DFT results

Compound & Symmetry & System & Theory & Remark & Result \\
\hline
ordered Ge$_{1.5}$Si$_{1.5}$N$_{4}$ & R3 & neutral germanium vacancy, 28-atom supercell, elemental reference states & PET-OMat-S (machine-learned potential) & - & formation energy E$_{f}$ 7.81 eV \\
CaMgSi & P-6m2 & - & vdW-DF-C09 & - & D(E) averaged from about 0.2 eV below to about 0.2 eV above E$_{F}$ 0.479 states/eV per atom; mean Fermi velocity ⟨v$_{F}$⟩ 5.958 10⁵ m/s \\
Ta5Ge3 & I4/mcm & As substituting for Ge (10-fold site), 16.7% As & DFT-PBEsol & - & D(E) averaged from about 0.4 eV below to about 0.4 eV above E$_{F}$ 0.438 states/eV per atom \\
δ-TiH2 & Fm-3m & (110) surface, 14.1 Å film & DFT-PBE & - & γ$_{surf}$ 1.63 J/m2 \\
Pb2ZrTiO6 & Amm2 & neutral O vacancy (next to 2 Zr), 30-atom cell, from the pure elements & SevenNet-0+D3(BJ) (machine-learned potential) & - & formation energy E$_{f}$ 5.17 eV \\
TaW2MoS8 & Pmm2 & Nb substituting for W (site 1 of 2), 25% Nb & r2SCAN+rVV10 & - & D(E) averaged from about 0.4 eV below to about 0.4 eV above E$_{F}$ 0.306 states/eV per atom \\
C49 TiSi2 & Cmcm & (001) surface, 8.8 Å film & optB88-vdW & doubtful: it includes the strain energy of another functional's geometry & γ$_{surf}$ 1.62 J/m2 \\
ε-Cu$_{3}$Sb & - & - & DFT-PBE & - & average volume per atom 15.2 Å3/atom \\
Co$_{3}$Fe$_{2}$Pt & Pmm2 & - & DFT-r2SCAN & - & magnetic moment per atom 1.91 μ_B/atom \\
InSbTe3 & R3m & - & PBE+D3 & doubtful & D(E) averaged from about 0.2 eV below to about 0.2 eV above E$_{F}$ 0.170 states/eV per atom \\
NbWSe$_{2}$Te$_{2}$ & P$\bar{6}$m2 & neutral niobium-on-tungsten antisite defect, 24-atom supercell, elemental reference states & DFT (LDA) & doubtful: it includes the strain energy of another functional's geometry & formation energy E$_{f}$ -1.49 eV \\
H$_{2}$CoO$_{2}$ & C2/m & silver substituting for cobalt, 1 in every 6 substituted & r2SCAN+rVV10 & doubtful: the moment doesn't fit the electron count, so bands are partly filled on this k-mesh & net spin magnetic moment per cell 3.25 Bohr magnetons; maximum local spin moment 2.707 Bohr magnetons \\